Simulation summary

r²SCAN+rVV10 with HSE06 band edges predicts that Ar_i in alpha-MoO3 in Pnma, no. 62 (under the most favourable growth conditions for the dopant, Δμ_Ar = 0 eV relative to the elemental phase) (remark: a lower state may be missing; not converged with the cell's size; the defect may not keep this charge in a larger cell; not checked against measurements) has a formation energy in the -1 charge state with the Fermi level at the valence band maximum of 6.79 eV and a formation energy in the -2 charge state with the Fermi level at the valence band maximum of 10.28 eV.
r2SCAN meta-GGA predicts that Ti_i in 4H-SiC in P63mc, no. 186 (4H polytype, charge +4, atom: Si with 4 C at 1.77 to 2.10 Å and 1 Ti at 2.34 Å, 2.3 Å from the defect) has a ground-state q_Bader(Si) of 2.62 e and a change in Si Bader charge relative to the perfect crystal of -0.11 e.
PBEsol ΔSCF on r²SCAN+rVV10 geometries predicts that a Si atom (in C5H16NSi2; bonded to N and 3 C) of reacted SiMe3(NHSiMe3) (split into C5H16NSi2 (on N and Si) and CH3 (on Si)) on bare β-Si3N4(0001) (coverage 0.67 per nm²) (remark: its lab check passed, but had no case like this; the surface is metastable, as it has a lower form; other products may be lower) has a Si 2p3/2 binding energy (referenced to the vacuum level of the adsorbate-free surface, calibrated to one measured line) of 107.01 eV and a Si 2p3/2 BE shift from the substrate signal of 0.29 eV.
DFT (PBEsol) gives the band of the antisymmetric deformation of CH3 bonded to N (8 modes per cell) at the reacting site after the step SiMe2(NMe2)2 → SiMe2(NMe2)* + NMe2* on bare monoclinic HfO2(-111) (1.3 nm² cell) (remark: not checked against measurements; the product may have lower forms) a surface-normal component of the infrared intensity per cell of 16 km/mol.
HSE06 hybrid DFT predicts that the (Ga_Zr + N_O) complex in monoclinic ZrO2 (charge +3, spin 1/2, on the O site with 3 Zr at a mean 2.09 Å, about C1 symmetry, nucleus: Zr with 7 O at 2.03 to 2.43 Å, 3.44 Å from the atom with the most spin) (remark: the isotropic part lacks core polarization) has an axial hyperfine parameter b of ⁹¹Zr (defined by A∥ = a + 2b) of -1.12 MHz.
transition-state theory on PBEsol with r²SCAN+rVV10's prefactor gives a lone Ni atom adsorbed on Au(111) with both in-plane lattice constants expanded by 1.5% (remark: not checked against measurements; the prefactor is assumed, and may be tenfold off) an exchange rate per path with a surface atom at 25 °C of 0.079 s⁻¹, an exchange rate per path with a surface atom at 100 °C of 44 s⁻¹, an exchange rate per path with a surface atom at 250 °C of 59000 s⁻¹ and an exchange rate per path with a surface atom at 400 °C of 3.2e+06 s⁻¹.
ωB97M-V/SMD//B3LYP-D4 predicts that the second transition state in the aqueous cleavage of the Si-O bond of Si(CH3)2-O in the ring Si(CH3)2O(SiH2O) (a cluster model of a low-k organosilicate) by HF with H3O⁺ (3 further explicit waters, etchant at 1 mol/L, its parts already together, associative path; at this point: H transfer) has a Si-O Wiberg bond order (bond to the leaving group) of 0.53, a partial charge on the central Si from IAO population analysis of 1.69 e and an IAO charge q(O) of the leaving atom of -0.90 e.
DFT (PBEsol) gives an atomic O adsorbate on the (100)-oriented surface of cubic TiN in Fm-3m, no. 225 (bulk-terminated stepped (501) surface with steps along [010] and 10.5 Å wide terraces, O adsorbed at the step at one atom per 8.4 Å of step, bonded to 1 N and 1 Ti of the terrace plus 1 Ti of the step edge) a height h above the ideal (unrelaxed) step edge of 1.29 Å, a signed horizontal distance from the ideal, unrelaxed step edge (downhill positive) of -1.77 Å and a shortest O-N interatomic distance of 1.46 Å.
r2SCAN meta-GGA gives the (N_O + N_O) complex in hexagonal GeO2 (charge +1, C1 symmetry, atom: the other of the defect's two N, with 1 N and 2 Ge as neighbours) a largest principal self-force constant with all other atoms frozen of 37.7 eV/Å², a self-force constant along the middle principal axis with the rest of the lattice frozen of 24.7 eV/Å² and a minimum principal value of the onsite force-constant tensor Φii (all other atoms clamped) of 5.54 eV/Å².
r²SCAN-D4/SMD//B3LYP-D4 predicts that aqueous-phase Si–N bond scission by F⁻/NH4⁺ in the SiN_x model cluster Si(NH2)(OH)2-N(SiH3)2 (3 extra explicit H2O, [preassociated etchant] = 1 M, associative mechanism) (remark: this method missed its lab check; ωB97M-V's Si-N barriers are far below those from measured etch rates) has an overall free-energy barrier ΔG‡ (25 °C, largest climb from the reactants or any earlier minimum) of 43.8 kJ mol⁻¹ and a log10 k (Eyring, per bond, k in s⁻¹, 25 °C, 1 M preassociated etchant) of 5.1.
harmonic transition-state theory on optB88-vdW//rev-vdW-DF2 gives the reaction HCOOH* → CHOH* + O* on Ir(111) precovered with 1.9 (MeCp) per nm² (1.61 nm² cell) (remark: the same calculation in rev-vdW-DF2 missed its lab check on clean surfaces' barriers; any barrier to entering the layer is left out) a log10 of the reactive sticking coefficient at 300 °C, neglecting site blocking by the layer of -5.3.
r²SCAN+rVV10 predicts that the reaction Si-O + HCl → Si-Cl + H-O of one molecule with one Si-O bond in amorphous SiO2 of low density (at one 1.62 Å bond picked for a low transition state, with the attacked Si bonded to 4 O, and the leaving O to 2 Si at an angle of 129° to the bond) (remark: the glass is a bond-switching model) has a change in zero-point energy on forming the prereaction complex from the gas-phase molecule and the empty glass of 0.04 eV.